Computed values

ordered Mg0.5Zn0.5Ag3 (P-6m2) by r2SCAN -> bulk modulus 96 GPa
YCrC2 (P63/mmc) by r2SCAN -> bulk modulus 158 GPa
CaCoSnO4 (Imma) by r2SCAN+U -> bulk modulus 136 GPa
AgAu7Al2 (I4/mmm) by r2SCAN -> bulk modulus 125 GPa
Mg4Pt2Ga3 (C2/m) by r2SCAN -> bulk modulus 82 GPa
Ba2HfTe2S2 (I4/mmm) by r2SCAN+rVV10 -> bulk modulus 52 GPa
Cs2NaAs (P63/mmc) by r2SCAN+rVV10 -> bulk modulus 14 GPa
MnAlO4 (I41md) by r2SCAN+U -> bulk modulus 222 GPa
La6RuTe5 (C2/m) by r2SCAN+rVV10 -> bulk modulus 50 GPa
C17H22N2O2 (P1) by r2SCAN+rVV10 -> bulk modulus 16 GPa
La2Pd2Sn (P4/mbm) by r2SCAN -> bulk modulus 80 GPa
V2W3 (P-1) by r2SCAN -> bulk modulus 270 GPa
NbCo3 (R-3m) by r2SCAN -> bulk modulus 238 GPa
MgCo6Ga5 (Immm) by r2SCAN -> bulk modulus 148 GPa
SrP2 (P21/c) by r2SCAN -> bulk modulus 42 GPa
MgV6Ge6 (P6/mmm) by r2SCAN -> bulk modulus 144 GPa